{"formula": "interstitial O at the (111) twin boundary in MnP-type NiSi", "case": "0.88 solute atoms per nm²", "xc": "PBEsol", "remark": "not checked against measurements", "ΔE_seg, most stable site, referenced to the like site in bulk NiSi (negative for binding) [eV]": -1.68}